Calculated properties

When wurtzite Al0.67Sc0.33N with B on 16.7% of the cation sites ((0001) film at 0% biaxial strain, one quasi-random Al24Sc16B8N48 cell) is calculated with GGA-PBEsol (remark: the same calculation in r2SCAN+rVV10 missed its lab check), the kt2 (electromechanical coupling) is 20.1 %.
We ran GGA-PBEsol on oxygen-deficient ferroelectric o-phase HfO₂ (Pca2_1), uncompensated, O-site vacancy fraction 3.12% (zero stress, Hf₃₂O₆₂ supercell, homogeneous switching with the polar and spacer layers exchanging roles) (remark: not checked against measurements) and found that its total energy change on polarization reversal with the dopant configuration frozen is 13.2 meV per formula unit and its P_s along c (ΔP/2) is 55.3 μC/cm2.